First-principles data

PBE gives TaMoCo2 [No. 65] (remark: without LO-TO splitting) an ω_max(Γ) of 253 cm-1.